1. reaction Ru(dmbd)(CO)3* → Ru(CH3C(CH)C(CH2)CH3)(CO)3* + H* on Ru(0001) precovered with 7.5 CO per nm², 1.59 nm² cell, dmbd: 2,3-dimethylbutadiene: harmonic transition-state theory on r2SCAN+rVV10//rev-vdW-DF2 (remark: the same calculation in rev-vdW-DF2 missed its lab check on clean surfaces' barriers; the barrier may be too high, as the path starts above the reactants' lowest state; only an estimate, as no saddle converged; may be too fast, as any rise to the separated fragments isn't counted) log10(k_f/s⁻¹) at 200 °C 4.2, log10(k_f/s⁻¹) at 300 °C 5.8, log10(k_f/s⁻¹) at 400 °C 7.0, log₁₀ of the reaction probability per gas-surface collision at 300 °C, without blocking by the layer 0.0
2. cubic Mo3Al in Pm-3n, vacancy-mediated niobium diffusion, Mo-site substitutional–vacancy pair, vacancy also on the Mo site: r2SCAN meta-GGA (remark: this method missed its lab check; an upper bound) diffusion activation energy at constant vacancy concentration 3.48 eV